{"formula": "NbW₂MoS₈", "sg": "P1", "xc": "GFN1-xTB (tight binding)", "average DOS within approximately ±0.4 eV of the Fermi level [states/eV per atom]": 0.444}
{"formula": "Sc₂Pd₂Sn", "sg": "P4/mbm", "xc": "r2SCAN meta-GGA", "ΔHf [eV per atom]": -0.92}
{"formula": "ordered NaCdAs₀.₂₅P₀.₇₅", "sg": "P-43m", "xc": "mTASK", "electron effective mass [mₑ]": 0.10}
{"formula": "HfTaSe", "sg": "P4/nmm", "case": "neutral Hf vacancy, 24-atom cell, from the pure elements", "xc": "TM", "remark": "doubtful: it includes the strain energy of another functional's geometry", "defect formation enthalpy ΔHf [eV]": 2.94}